[DFT (PBEsol)] Hf2Nb2Al3 in P6/mmm: ρ(300 K) = 61.5 micro-ohm cm
[DFT (PBEsol)] LaTiIr2Ga in I-4m2: ρ(300 K) = 65.9 micro-ohm cm
[DFT (PBEsol)] W2TiCuAl8 in P312: ρ(300 K) = 125.9 micro-ohm cm
[DFT (PBEsol)] CaAuCuSi2 in I-4m2: ρ(300 K) = 10.3 micro-ohm cm